Computed values

a substrate-free film comprising 5 (111) cation planes of the cubic ZrO2 crystal (P-43m) (at -1.5% biaxial strain, bare, held to its symmetry) was studied in PBEsol on r²SCAN+rVV10 geometries (remark: not checked against measurements; keeps its phase only while its symmetry is held), where its surface energy per unit area (mean of both faces, relative to the equally strained crystal) equals 1.0 J m-2, its relative energy (unstrained monoclinic P21/c bulk taken as zero) equals 384.4 meV per cation and its vacuum level on the side the polarization points toward minus that on the opposite side equals -0.07 eV.

The (010) surface plane of ScSi in #63 (outer planes as cut: Sc/Si/Si/Sc at depths of 0.0/0.6/2.2/2.7 Å, axes: 4.0 × 9.9 × 3.7 Å) was studied in rev-vdW-DF2 (remark: not checked against measurements), where its surface energy per unit area equals 1.4 J m-2.

Within LDA on r²SCAN+rVV10 geometries, a T-phase (P42/nmc) HfO2 (001) film with 2 layers of metal ions and vacuum on both sides (lattice allowed to relax in the film plane, symmetry kept fixed, areas evaluated as cut, nothing adsorbed, axes of the 3.6 × 3.6 × 5.2 Å cell) (remark: not checked against measurements; keeps its phase only while its symmetry is held) is found to have a surface energy per unit area (mean of both faces) of 1.0 J m-2, a relative energy with the bulk monoclinic (P21/c) phase set to zero of 891.6 meV per cation and a magnitude of the vacuum-level step across the film of 0.00 eV.

Within LDA on r²SCAN+rVV10 geometries, a free-standing (112) film of 10 cation layers cut from anatase (I41/amd) TiO2 (bare) (remark: not checked against measurements) is found to have a surface energy per unit area (mean of both faces) of 1.1 J m-2 and a magnitude of the vacuum-level step across the film of 0.01 eV.